Within PBE0@PBE, monoclinic MgZnSi2O6 (Cm, No. 8) is found to have a theoretical energy band gap of 6.39 eV. Within GW (G0W0@LDA), cubic sodium sulfide is found to have a theoretical energy band gap of 4.16 eV. Within WC, rhombohedral Rb3AuO2 (R-3c, No. 167) is found to have a theoretical energy band gap of 1.91 eV. Within GGA-PBE, stannite CuZn2InSe4 (at 2 GPa) is found to have a theoretical energy band gap of 0.28 eV.